First-principles data

According to r2SCAN meta-GGA, Li2 Na2 O4 Zr1 (space group C2/m, #12) has a NN Li–O separation of 1.92 Å, a NN Zr–O separation of 2.08 Å and a NN Na–O separation of 2.34 Å.
At the r²SCAN+rVV10 level, As1 Ba1 Ga2 (space group Cm, #8) shows a resistivity × MFP, worst axis of 271 ×10⁻¹⁶ Ω m².
According to HSE06 hybrid DFT, cubic perovskite CsYbF3 (space group Pm-3m) has a calculated minimum direct energy gap of 1.84 eV, a calculated band gap with SOC of 1.20 eV and a calculated minimum direct band gap with spin-orbit coupling of 1.20 eV.
According to r²SCAN+U shifted to the HSE06 gap, Mn2 Na2 O3 (space group P43212, #96) has a calculated excess of the optical onset over the energy gap of 0.25 eV, a direct absorption onset at α = 10 μm⁻¹ of 4.67 eV, a coefficient of direct absorption for 589 nm light of 0.00 per μm and an ideal solar conversion efficiency of a 0.5 micron thick PV cell without phonon-assisted absorption of 13.2 %.